Simulation summary

With CHGNet 0.3.0 (machine-learned potential), we obtain for Hf2TiMoO8 [#3] (remark: without LO-TO splitting) an ω_max(Γ) of 699 1/cm.